Task: estimate the r2SCAN meta-GGA result for the (010) facet of ordered Pt2Ge0.5Si0.5 in C2/m, no. 12 (film thickness 6.0 Å) (remark: doubtful: it includes the strain energy of another functional's geometry).
Answer: surface energy 1.5 J/m²

Q: What does DFT (PBE) give for the (0001) facet of alpha-quartz silica in P3_121, no. 152 (film thickness 7.4 Å)?
A: The surface energy is 2.2 J/m².
In the lab, SiO2 (quartz, P3121) shows a mean surface energy of 0.78 J/m² (powder).

Task: estimate the DFT (PBEsol) result for the (110) facet of chromium disilicide in I4/mmm, no. 139 (film thickness 10.8 Å) (remark: doubtful).
Answer: surface energy 2.3 J/m²

Task: estimate the PET-OMAD-S (machine-learned potential) result for the (110) surface of TiPtSi in F-43m (8.3 Å film).
Answer: surface energy 2.2 J/m²

Task: estimate the DFT (PBEsol) result for the (110) surface of HfTiN2 in P4/mmm (8.8 Å film) (remark: doubtful: it includes the strain energy of another functional's geometry).
Answer: surface energy 1.7 J/m²

Task: estimate the DFT (PBEsol) result for the (11-20) facet of AsHgK in P6_3/mmc, no. 194 (film thickness 4.5 Å).
Answer: surface energy 0.4 J/m²

Q: What does PET-OMat-S (machine-learned potential) give for the (11-20) facet of ordered AlP0.5Sb0.5 in P3m1, no. 156 (film thickness 10.2 Å)?
A: The surface energy is 0.4 J/m².

Task: estimate the PW91 result for the (001) facet of TaW2 in Fmmm, no. 69 (film thickness 20.3 Å) (remark: doubtful: it includes the strain energy of another functional's geometry).
Answer: surface energy 3.1 J/m²

Task: estimate the DFT-LDA result for the (10-10) facet of GeMnNb in P-62m, no. 189 (film thickness 5.5 Å).
Answer: surface energy 2.9 J/m²

Task: estimate the DFT-LDA result for the (11-20) facet of CdPbSeTe in R3m, no. 160 (film thickness 4.4 Å) (remark: doubtful: it includes the strain energy of another functional's geometry).
Answer: surface energy 0.3 J/m²

Task: estimate the WC result for the (100) facet of Al6CuRu2 in C2/m, no. 12 (film thickness 12.5 Å) (remark: doubtful: it includes the strain energy of another functional's geometry).
Answer: surface energy 1.8 J/m²

Task: estimate the r2SCAN meta-GGA result for the (100) surface of Ru5Rh2 in C2/m (4.4 Å film).
Answer: surface energy 2.8 J/m²

Task: estimate the MACE-MPA-0 (machine-learned potential) result for the (100) facet of ordered Ga0.2Al0.8Sb in Imm2, no. 44 (film thickness 6.5 Å).
Answer: surface energy 0.5 J/m²

Q: What does DFT (PBEsol) give for the (110) facet of CCr2NNb2 in P4mm, no. 99 (film thickness 4.3 Å)?
A: The surface energy is 2.2 J/m².

Q: What does PBE+D2 give for the (001) surface of FeSi-type RuSi in P213 (4.7 Å film) (remark: doubtful: it includes the strain energy of another functional's geometry)?
A: The surface energy is 2.6 J/m².

Q: What does DFT (PBEsol) give for the (11-20) facet of ordered AlAs0.5Sb0.5 in P3m1, no. 156 (film thickness 10.4 Å)?
A: The surface energy is 0.6 J/m².

Q: What does DFT-LDA give for the (100) facet of AuSe2Tl in I-4m2, no. 119 (film thickness 9.2 Å) (remark: doubtful: it includes the strain energy of another functional's geometry)?
A: The surface energy is 0.2 J/m².

Q: What does spline MEAM (force field) give for the (111) surface of Ta in Im-3m (6.6 Å film)?
A: The surface energy is 3.5 J/m².
As measured, Ta (bcc, Im-3m) has a mean surface energy of 2.8 J/m².

Task: estimate the r2SCAN meta-GGA result for the (010) facet of Cd3S2Se in Imm2, no. 44 (film thickness 12.6 Å).
Answer: surface energy 0.5 J/m²

Task: estimate the PBE+D3 result for the (010) facet of AlGaInSb3 in Cm, no. 8 (film thickness 13.3 Å) (remark: doubtful: it includes the strain energy of another functional's geometry).
Answer: surface energy 0.6 J/m²

Task: estimate the DFT (PBE) result for the (11-20) facet of AlAsGaSb in R3m, no. 160 (film thickness 4.2 Å).
Answer: surface energy 0.4 J/m²

Q: What does PET-OMat-S (machine-learned potential) give for the (10-10) facet of α-tantalum hemicarbide in P-3m1, no. 164 (film thickness 8.1 Å)?
A: The surface energy is 3.2 J/m².

Task: estimate the EAM (force field) result for the (0001) surface of Ta2MoCo9 in R-3m (6.1 Å film).
Answer: surface energy 2.2 J/m²

Q: What does SevenNet-0 (machine-learned potential) give for the (110) facet of lithium fluoride in Fm-3m, no. 225 (film thickness 4.3 Å)?
A: The surface energy is 0.8 J/m².
In experiments on LiF (Fm-3m), the surface energy is 0.34 J/m² (experimental).

Q: What does MACE-MPA-0 (machine-learned potential) give for the (10-10) facet of wurtzite aluminum phosphide in P6_3mc, no. 186 (film thickness 10.0 Å)?
A: The surface energy is 0.8 J/m².

Q: What does DFT-LDA give for the (100) facet of As2In5P2Sb in I-4m2, no. 119 (film thickness 6.4 Å)?
A: The surface energy is 0.7 J/m².

Task: estimate the DFT (PBEsol) result for the (001) facet of magnesium metagermanate in C2/m, no. 12 (film thickness 18.7 Å).
Answer: surface energy 0.7 J/m²

Task: estimate the DFT (PBE) result for the (100) facet of As2OSr4 in I4/mmm, no. 139 (film thickness 12.0 Å) (remark: doubtful: it includes the strain energy of another functional's geometry).
Answer: surface energy 0.7 J/m²

Task: estimate the DFT (PBEsol) result for the (100) facet of Ga3Zr in I4/mmm, no. 139 (film thickness 5.8 Å).
Answer: surface energy 1.7 J/m²

Q: What does DFT-LDA give for the (001) facet of monoclinic indium niobate (film thickness 7.7 Å)?
A: The surface energy is 1.6 J/m².

Task: estimate the DFT (PBE) result for the (10-11) facet of Al3Cu2 in R-3m, no. 166 (film thickness 4.9 Å).
Answer: surface energy 1.1 J/m²

Q: What does MEAM (force field) give for the (111) facet of L12 Pt3Ti in Pm-3m, no. 221 (film thickness 4.5 Å)?
A: The surface energy is 2.2 J/m².